compound & symmetry & system & theory & lowest optical phonon frequency at Γ (imaginary shown as negative) [cm^-1] \\
\hline
ScAsSe$_2$Te & - & isolated sheet, lattice parameters set to ScSbSe$_2$Te values & PET-OMat-S (machine-learned potential) & 50.81 \\
Sn$_2$GeSe$_6$ & P-31m & - & PBE+D3(BJ) & 48.94 \\